ferroelectric orthorhombic hafnium oxide, nearest-neighbor C_O–Si_Hf pair, charge +1, spin 1/2, on the O site with 4 Hf at a mean 2.18 Å, about C1 symmetry, nucleus: Si with 3 O at 1.66 to 1.68 Å and 1 C at 1.85 Å, part of the defect, 1.85 Å from the atom with the most spin by DD-PBE0 on HSE06 geometries (remark: the electron may be partly the host's own) => net spin on the atom (in its Voronoi cell) 0.022 electrons
4H-SiC in P63mc, Au on Si's site, 4H polytype, charge +1, spin 1, on the hexagonal site of Si, about Cs symmetry, nucleus: Si with 4 C at 1.86 to 1.89 Å, 3.78 Å from the atom with the most spin, mean of 2 alike by DD-PBE0 on HSE06 geometries (remark: the ground state is unsure) => net spin on the atom (in its Voronoi cell) 0.012 electrons